Calculated properties

Calculations on Li2BaIn2Sn2 (space group R-3m) with r2SCAN yield a N(EF) of 0.11 per eV per atom.